{"compound": "Pd12AgSn3", "space_group": "P4/mmm", "method": "optB88-vdW", "N(E) within ~0.4 eV of EF [states/eV per atom]": 0.680}